Calculated properties

When C9H5AsS2 (P21/c, no. 14) is calculated with HSE06, the computed least direct gap is 2.31 eV and the computed band gap with spin-orbit coupling is 2.26 eV.
When C35H33NO4S (P1, no. 1) is calculated with r2SCAN+rVV10, the field gradient Vzz (N) is -11.5 ×10²¹ V/m², the field gradient's asymmetry (N) is 0.17, the quadrupole coupling size (N) is 5.70 MHz, the highest NQR line (N) is 4.51 MHz, the field gradient Vzz (S) is 3.76 ×10²¹ V/m² and the field gradient's asymmetry (S) is 0.01.
We ran r²SCAN on Pd6Ga2P (P-62m) and found that its shear modulus is 47.4 GPa, its Young's modulus is 130 GPa, its Poisson ratio is 0.37, its density is 10.3 g/cm³, its hydrostatic bulk modulus is 172 GPa and its universal anisotropy index is 1.6.
When TaMnGe (P-62m, no. 189) is calculated with r²SCAN, the mean Bader charge (Ta) is 1.00 e, the mean Bader charge (Mn) is 0.25 e and the mean Bader charge (Ge) is -1.25 e.
When Ti4CoZn (P4/mmm, no. 123) is calculated with r²SCAN, the formation energy is -0.23 eV per atom.
We ran r²SCAN on CsSb(SO4)2 (P212121, no. 19) and found that its mean Bader basin volume (Cs) is 35.7 Å³, its mean Bader basin volume (Sb) is 17.8 Å³, its mean Bader basin volume (S) is 3.6 Å³ and its mean Bader basin volume (O) is 15.9 Å³.
We ran r2SCAN+rVV10 on KCeTe2 (R-3m) and found that its gap slope with pressure is -12.6 meV/GPa, its computed gap slope with log volume is 0.36 eV, its computed least direct gap slope with log volume is 0.36 eV, its log moment slope with log volume is 0.09 and its hydrostatic bulk modulus is 28.7 GPa.
We ran r²SCAN on Y2Pt4Ga3Sn (P-4m2, no. 115) and found that its states at Fermi level with spin-orbit coupling is 0.35 per eV per atom.